Simulation summary

MgY2Sn9 in P4/mmm, neutral H interstitial, 24-atom cell, from the pure elements | HSE06 (remark: doubtful: it includes the strain energy of another functional's geometry) | ΔE_f 0.75 eV
monoclinic Sn2Si6C5Ge3 in Pm, monoclinic, neutral germanium-on-tin antisite defect (next to 2 C), 32-atom simulation cell, with respect to the elemental phases | r2SCAN+SOC (remark: doubtful: it includes the strain energy of another functional's geometry) | ΔE_f -1.18 eV